When Ag at the Ru(0001)/O-terminated α-quartz SiO2(0001) coincidence interface (Γ = 1/0.82 atoms/nm², 13:4 interface supercell, twisted by 13.9°, SiO2 lattice strained -0.9% and -0.9%) is calculated with DFT-r2SCAN (remark: not checked against measurements; an idealized interface, with no sites tried inside the SiO2), the segregation energy from a substitutional site in bulk Ru (negative if bound) (most stable site) is -1.61 eV.
We ran DFT-PBEsol on Cr at the [1-100](11-23) STGB in hcp Ru (tilt axis [1-100], boundary plane (11-23)) (0.83 nm² per solute atom) (remark: the same calculation in r2SCAN missed its lab check) and found that its segregation energy from a substitutional site in bulk Ru (negative if bound) (most stable site) is 0.04 eV.
When Mg at the coincidence interface of Ru(0001) with N-terminated TiN(111) (substituting on the most open Ru site, one solute atom per 1.01 nm², matched at 16:13 surface cells, rotated by 13.9°, TiN strained by 0.3% and 0.3%) is calculated with DFT-r2SCAN (remark: not checked against measurements; an idealized interface, with no sites tried inside the TiN), the segregation energy from a substitutional site in bulk Ru (negative if bound) is -0.43 eV.